Computed values

We ran DFT (PBEsol) on substitutional As on the Te site (AsTe) (next to 1 Ag, 1 Cu and 2 In) in tetragonal Ag₃CuIn₄Te₈ (space group P-4) (site fraction 1/16) and found that its calculated E_LUMO − E_HOMO is 0.000 eV.
We ran DFT (r2SCAN) on Te substituting for S in LaAsS (space group Pnma) (1 in 8) and found that its calculated E_LUMO − E_HOMO is 0.000 eV.
We ran HSEsol on a neutral vacancy on the Na sublattice (v_Na) (site 2 of 3) in monoclinic Na₃VBr₆ (space group C2) (simulation box of 30 atoms) and found that its calculated E_LUMO − E_HOMO is 0.901 eV, its M_tot per cell is 5 μB and its maximum local spin moment is 1.905 μB.
When substitutional Pb on the Sn site (PbSn) in orthorhombic Ag₂ZnSnS₂Te₂ (space group Fmm2) (site fraction 1/4) is calculated with hybrid DFT (HSE06), the calculated E_LUMO − E_HOMO is 0.000 eV.
When substitutional Cd on the In site (CdIn) (6-fold site) in orthorhombic barium indate (space group Pmm2) (dopant: Cd, 25%) is calculated with r2SCANh, the calculated E_LUMO − E_HOMO is 0.000 eV.
We ran r2SCAN+rVV10 on orthorhombic ordered Sn₀.₃₇₅Si₀.₆₂₅ (space group Fmm2) and found that its calculated E_LUMO − E_HOMO is 0.195 eV.
We ran hybrid DFT (HSE06) on a neutral vacancy on the In sublattice (VIn) (next to 4 P) in rhombohedral In₃Ga₄P₃As₄ (space group R3m) (simulation box of 42 atoms) and found that its calculated E_LUMO − E_HOMO is 0.000 eV and its maximum local spin moment is 0.336 μB.
We ran DFT-LDA on substitutional Se on the I site (SeI) (site 1 of 2) in orthorhombic NbBr₂I₂ (space group Immm) (site fraction 1/16) and found that its calculated E_LUMO − E_HOMO is 0.200 eV.
When orthorhombic SrFe₂OSe₂ (space group Pmmn) is calculated with MS0 (remark: not the ground state), the calculated E_LUMO − E_HOMO is 0.057 eV.
We ran HSE06+D3(BJ) on substitutional Ge on the Ga site (GeGa) (site 2 of 4) in hexagonal ordered GaSe₀.₅S₀.₅ (space group P-6m2) (site fraction 1/24) and found that its calculated E_LUMO − E_HOMO is 0.202 eV and its maximum local spin moment is 0.169 μB.
We ran DFT (r2SCAN) on Zn substituting for Al (4-fold site) in LuAl3C3 (space group P63/mmc) (4.17% Zn) and found that its calculated E_LUMO − E_HOMO is 0.000 eV.
We ran hybrid DFT (HSE06) on substitutional In on the Ge site (InGe) (site 7 of 11) in monoclinic ordered Sn₀.₁₂₅Ge₀.₆₈₇₅Si₀.₁₈₇₅ (space group Pm) (site fraction 1/22) and found that its calculated E_LUMO − E_HOMO is 0.000 eV.
We ran GAM on substitutional Bi on the Se site (BiSe) (site 6 of 7) in trigonal ordered Sn₀.₇₅Ge₀.₂₅S₀.₂₅Se₁.₇₅ (space group P3m1) (site fraction 1/21) and found that its calculated E_LUMO − E_HOMO is 0.000 eV.
We ran DFT (PBEsol) on a neutral Si self-interstitial (Siᵢ) in monoclinic SnGe₁₀Si (space group Cm) (simulation box of 36 atoms) and found that its calculated E_LUMO − E_HOMO is 0.000 eV.
We ran DFT-LDA on a neutral vacancy on the Sb sublattice (VSb) (site 1 of 4) in triclinic In₅Al₂Sb₇ (space group P1) (simulation box of 28 atoms) and found that its calculated E_LUMO − E_HOMO is 0.000 eV.
When a neutral vacancy on the Mg sublattice (VMg) (site 1 of 4) in tetragonal Mg₇NiO₈ (space group P4/mmm) (simulation box of 32 atoms) is calculated with HISS, the calculated E_LUMO − E_HOMO is 0.138 eV, the M_tot per cell is 2 μB and the maximum local spin moment is 1.339 μB.
We ran hybrid DFT (HSE06) on substitutional As on the O site (AsO) (next to 2 Mo and 1 Zn) in hexagonal Zn₂Mo₃O₈ (space group P6₃mc) (site fraction 1/16) and found that its calculated E_LUMO − E_HOMO is 0.000 eV.
When CrAl (space group Pnma) is calculated with hybrid DFT (HSE06) (remark: doubtful: the moment doesn't fit the electron count, so bands are partly filled on this k-mesh), the calculated E_LUMO − E_HOMO is 0.000 eV and the maximum local spin moment is 3.125 μB.
When a neutral vacancy on the Au sublattice (VAu) in orthorhombic FrAuSe (space group Cmcm) (simulation box of 24 atoms) is calculated with revPBE0, the calculated E_LUMO − E_HOMO is 0.000 eV.
We ran mBEEF on Bi substituting for Te in Cu2HgGeS3Te (space group Cm) (1 in 4) and found that its calculated E_LUMO − E_HOMO is 0.000 eV.
We ran PBE0 on substitutional Si on the Cu site (SiCu) in kusachiite (copper bismuth oxide) (site fraction 1/4) (remark: not the ground state) and found that its calculated E_LUMO − E_HOMO is 2.040 eV, its M_tot per cell is 1 μB and its maximum local spin moment is 0.721 μB.
We ran optB88-vdW on a neutral O vacancy (site 2 of 6) in angelellite (Fe4As2O11) (space group P-1) (34-atom cell) (remark: not the ground state) and found that its calculated E_LUMO − E_HOMO is 0.000 eV.
We ran vdW-DF3-opt2 on rhombohedral CdGaSbS (space group R3m) and found that its calculated E_LUMO − E_HOMO is 0.000 eV.
When substitutional Al on the In site (AlIn) in cubic Ag₄InBi (space group F-43m) (site fraction 1/4) is calculated with hybrid DFT (HSE06), the calculated E_LUMO − E_HOMO is 0.000 eV.
We ran MS1 on a neutral In-on-As antisite (InAs) (site 2 of 2) in monoclinic In₃P₂As (space group Pm) (simulation box of 24 atoms) and found that its calculated E_LUMO − E_HOMO is 0.000 eV.
We ran HISS on substitutional Pt on the Cu site (PtCu) in tetragonal Mg₂CuGaS₄ (space group I-42m) (site fraction 1/5) and found that its calculated E_LUMO − E_HOMO is 2.331 eV, its M_tot per cell is 1 μB and its maximum local spin moment is 0.614 μB.
We ran DFT (r2SCAN) on substitutional In on the Sn site (InSn) (site 5 of 5) in monoclinic Sn₅Ge₈C (space group Cm) (site fraction 1/15) and found that its calculated E_LUMO − E_HOMO is 0.000 eV.
We ran DFT-LDA on In2PBi (space group I-42d) and found that its calculated E_LUMO − E_HOMO is 0.000 eV.
We ran DFT (PBEsol) on a neutral In self-interstitial (Inᵢ) in triclinic In₃Ga₃AlSb₇ (space group P1) (simulation box of 28 atoms) and found that its calculated E_LUMO − E_HOMO is 0.000 eV.
When a neutral Te interstitial in HgZnTe2 (space group C222) (24-atom cell) is calculated with N12 (remark: doubtful: the cell may not be fully relaxed), the calculated E_LUMO − E_HOMO is 0.000 eV.
When Sb substituting for Sn in Cd3SnTe4 (space group I-42m) (1 in 4) is calculated with DFT (PBEsol), the calculated E_LUMO − E_HOMO is 0.000 eV.
We ran DFT (PBEsol) on a neutral vacancy on the Se sublattice (VSe) (site 8 of 8) in a sheet of ordered Hf₀.₈Zr₀.₂Se₁.₆Te₀.₄ (simulation box of 30 atoms) and found that its calculated E_LUMO − E_HOMO is 0.000 eV.